Calculated properties

With DD-r2SCAN, we obtain for a N dopant on an O site (N_O) in cubic Y2O3 (total magnetic moment 1 μB for q = 0 and 0 μB for q = -1) (remark: the host also self-traps holes; such barriers missed their lab check, and real ones can be far lower) a Marcus activation energy for hole capture by the defect in charge state -1 of 1.05 eV.
Calculations on the vacancy–S complex (v_O–S_O) in β-Ga2O3 [C2/m] (3-fold Ga-coordinated O site (mean distance 1.91 Å) and 3-fold Ga-coordinated O site (mean distance 1.91 Å), total magnetic moment 0 μB for q = +2 and 1 μB for q = +1, metastable configuration for q = +2) with HSE06 (remark: one charge is never the lowest (negative U); one vibration describes it poorly; the host also self-traps holes; from an extrapolated curve; such barriers missed their lab check, and real ones can be far lower) yield a Marcus activation energy for hole capture by the defect in charge state +1 of 0.40 eV.
Calculations on vanadium (V, which isn't a vacancy) on Al's site in rhombohedral LaAlO3 [R-3c] (net spin 1 μB at charge +1 and 2 μB at charge 0) with r2SCAN (remark: the carrier changes its orbital on the way; such barriers missed their lab check, and real ones can be far lower) yield a Marcus barrier for electron capture in charge state +1 of 0.40 eV, a classical hole capture barrier at charge 0 from the configuration coordinate diagram of 0.67 eV and a Marcus activation energy for hole capture by the defect in charge state 0 of 0.51 eV.
With HSE06, we obtain for a W dopant on an Al site (W_Al) in corundum (Al2O3) (total magnetic moment 1 μB for q = +2 and 2 μB for q = +1) (remark: a lower state was found; such barriers missed their lab check, and real ones can be far lower) a Marcus activation energy for hole capture by the defect in charge state +1 of 0.82 eV.
With HISS, we obtain for C on Si's site next to a vacancy of N in beta-Si3N4 [P63/m] (on the N site with 3 Si neighbours at a mean 1.73 Å, net spin 0 μB at charge +3 and 1 μB at charge +2) (remark: one charge is never the lowest (negative U); the carrier changes its orbital on the way; such barriers missed their lab check, and real ones can be far lower) a Marcus barrier for electron capture in charge state +3 of 0.99 eV, a classical hole capture barrier at charge +2 from the configuration coordinate diagram of 0.01 eV and a Marcus activation energy for hole capture by the defect in charge state +2 of 0.00 eV.
With r2SCAN, we obtain for a missing Zn atom (v_Zn) in zincblende ZnS (total magnetic moment 1 μB for q = +1 and 0 μB for q = 0) (remark: the spin is unsure; one charge would lose its carrier to a band; from an extrapolated curve; such barriers missed their lab check, and real ones can be far lower) a Marcus activation energy for hole capture by the defect in charge state 0 of 0.06 eV.
Calculations on a missing Sb atom (v_Sb) in zincblende GaSb (total magnetic moment 1 μB for q = 0 and 0 μB for q = -1) with HSE06 (remark: one charge is never the lowest (negative U); the same atoms are lower as another defect; one vibration describes it poorly; from an extrapolated curve; such barriers missed their lab check, and real ones can be far lower) yield a Marcus barrier for electron capture in charge state 0 of 0.00 eV, a classical hole capture barrier at charge -1 from the configuration coordinate diagram of 0.00 eV and a Marcus activation energy for hole capture by the defect in charge state -1 of 0.00 eV.
Calculations on a N dopant on an O site (N_O) in monoclinic ZrO2 [P21/c] (O site in a shell of 3 Zr, mean radius 2.09 Å, charge states +1 and 0 with net moments of 0 μB and 1 μB respectively) with DD-r2SCAN (remark: one charge is never the lowest (negative U); a lower electronic state was found; one vibration describes it poorly; the host also self-traps holes; from an extrapolated curve; such barriers missed their lab check, and real ones can be far lower) yield a Marcus activation energy for hole capture by the defect in charge state 0 of 0.10 eV.
With HSE06, we obtain for Zn on Si's site next to interstitial F in diamond cubic Si [Fd-3m] (net spin 1 μB at charge 0 and 0 μB at charge -1) (remark: such barriers missed their lab check, and real ones can be far lower) a Marcus barrier for electron capture in charge state 0 of 0.38 eV and a Marcus activation energy for hole capture by the defect in charge state -1 of 0.10 eV.
Calculations on Pt on Ti's site in tetragonal SrTiO3 [I4/mcm] (net spin 0 μB at charge 0 and 1 μB at charge -1) with HISS (remark: depends on the cell's size; may include a distortion of the host itself; from an extrapolated curve; such barriers missed their lab check, and real ones can be far lower) yield a Marcus barrier for electron capture in charge state 0 of 0.24 eV and a Marcus activation energy for hole capture by the defect in charge state -1 of 0.79 eV.
With DD-r2SCAN, we obtain for a Zn dopant on a Cu site (Zn_Cu) in copper oxide Cu2O [Pn-3m] (total magnetic moment 0 μB for q = +1 and 1 μB for q = 0) (remark: such barriers missed their lab check, and real ones can be far lower) a Marcus activation energy for hole capture by the defect in charge state 0 of 0.82 eV.
With HSE06, we obtain for Sb on In's site in zinc-blende InP [F-43m] (net spin 0 μB at charge +2 and 1 μB at charge +1) (remark: such barriers missed their lab check, and real ones can be far lower) a Marcus barrier for electron capture in charge state +2 of 0.04 eV, a classical hole capture barrier at charge +1 from the configuration coordinate diagram of 0.39 eV and a Marcus activation energy for hole capture by the defect in charge state +1 of 0.32 eV.